Calculated properties

We ran DFT-r2SCAN on a neutral O vacancy in NbO(AsO4) (P21/c) and found that its change in net spin moment caused by a single vacancy is 0.00 μB. We ran DFT-r2SCAN on a neutral O vacancy in PbB2O4 (R3c) and found that its change in net spin moment caused by a single vacancy is 0.00 μB. We ran DFT-r2SCAN on a neutral O monovacancy in LuY2CuO6 (P-1, triclinic) and found that its change in net spin moment caused by a single vacancy is 2 μB. We ran r2SCAN+rVV10 on a neutral S monovacancy in Sr2Cd2As2S (R-3m, rhombohedral) and found that its change in net spin moment caused by a single vacancy is 0.00 μB. When a neutral Ca monovacancy in SrCa2B12O21 (Pmn21, orthorhombic) is calculated with DFT-r2SCAN, the change in net spin moment caused by a single vacancy is 2 μB. We ran r2SCAN+rVV10 on a neutral In monovacancy in SrIn2Se4 (Pnma, orthorhombic) and found that its change in net spin moment caused by a single vacancy is 0.00 μB. When a neutral O vacancy in Mg3TeO6 (R-3) is calculated with DFT-r2SCAN, the change in net spin moment caused by a single vacancy is 0.00 μB. We ran DFT-r2SCAN on a neutral O monovacancy in cubic BaSnO3 (Pm-3m, cubic) and found that its change in net spin moment caused by a single vacancy is 0.00 μB. We ran DFT-r2SCAN on a neutral S vacancy in LiSr3CdAsS3 (R3m) and found that its change in net spin moment caused by a single vacancy is 0.00 μB. We ran r2SCAN+U on a neutral vanadium monovacancy in Ca3VO4 (R-3m, rhombohedral) and found that its change in net spin moment caused by a single vacancy is 1 μB. We ran DFT-r2SCAN on a neutral O monovacancy in CaPtSiO5 (C2/c, monoclinic) and found that its change in net spin moment caused by a single vacancy is 0.00 μB. We ran r2SCAN+rVV10 on a neutral Bi monovacancy in La4ScAu2Bi (I4/mcm, tetragonal) and found that its change in net spin moment caused by a single vacancy is 0.47 μB. We ran DFT-r2SCAN on a neutral O monovacancy in Ti3VO6 (R3, rhombohedral) and found that its change in net spin moment caused by a single vacancy is 0.00 μB. When a neutral N monovacancy in Hf3Zr5N2 (Ibam, orthorhombic) is calculated with DFT-r2SCAN, the change in net spin moment caused by a single vacancy is 0.00 μB. We ran DFT-r2SCAN on a neutral Zn monovacancy in Rb2MgZn2Si2H10 (C2/c, monoclinic) and found that its change in net spin moment caused by a single vacancy is 0.00 μB. We ran r2SCAN+rVV10 on a neutral Bi monovacancy in NaBiS2 (C2/m, monoclinic) and found that its change in net spin moment caused by a single vacancy is 0.00 μB.